MgCu7Al5 [Imm2, #44]; DFT (r2SCAN); RMS Fermi velocity vF,rms 6.54 10⁵ m/s; plasma energy along the a direction 4.87 eV; ħω_p,b 3.52 eV; ħω_p,c 3.70 eV
NiSb3(100) slab [Im-3, #204]; PET-MAD, on structures that it relaxed and DFT didn't (remark: on the second side of (100), next to Ni); CH4 dissociation barrier starting from the gas-phase molecule, with energies and relaxed structures from a machine-learned interatomic potential 1.38 eV; MLIP activation barrier Ea for dissociation of adsorbed CH4 at MLIP-optimized geometries 1.58 eV; MLIP transition-state energy for CH4 dissociation on MLIP-relaxed structures 1.38 eV
rock-salt ScSe [Fm-3m]; DFT (PBEsol); ΔEf -1.68 eV atom⁻¹
NaFeW2O8 [P2/c, #13]; r2SCAN+U; B0 100 GPa
X2-Sc2SiO5 [C2/c], interstitial Mg; the study of a defect (r2SCAN, against HSE06's band edges); defect formation energy (DFE) with EF at the center of the band gap, under defect-favoring growth conditions 0.41 eV; interstitial E_f at EF = Eg/2 (elemental chemical potential) -1.09 eV
Hf3Sn [Cmcm], (041) surface; r2SCAN+rVV10; work function φ 4.20 eV
Li2ZnGeO4(010) slab [Pc, #7]; DFT (r2SCAN); r²SCAN adsorption energy E_ads of molecularly adsorbed H2 -0.15 eV
LaCrO3 [Pnma], (121) surface; r2SCAN+rVV10; electron affinity at the semilocal level 2.66 eV; semilocal ionisation potential IP = E_vac − EV 5.12 eV